Task: estimate the r2SCAN meta-GGA result for Ni3Si (Pm-3m).
Answer: volume 10.4 A^3/atom

Task: estimate the PET-OMat-S (machine-learned potential) result for trigonal Ru2NiCu5 (P3m1).
Answer: volume 12.4 A^3/atom